First-principles data

substitutional P (Si site) at the (111) twin boundary of NiSi in the MnP structure, 2.63 solute atoms per nm²
functional: r²SCAN + Landauer transport
remark: this method missed its lab check on pure metals' clean boundaries; may not be converged
change in specific resistance relative to the clean grain boundary: 0.010 fΩ m²
AR: 1.56 fΩ m²
mean electron reflection probability: 48.9 %
Landauer conductance per unit area: 0.3130 ×10¹⁵ S/m²

ordered Hf0.5Zr0.5O2 in No. 7, N–Mg complex (N_O–Mg_Hf), polar orthorhombic phase, Hf and Zr in alternate (001) planes, charge -1, at a 3-fold site of O, C1 symmetry, local vibrational mode: the only one, mainly a stretch of O-N
functional: HSE06 at r²SCAN's lattice
remark: its lab check passed, but had no case like this; may lie within the host's longitudinal optical band
mode frequency (harmonic): 897 1/cm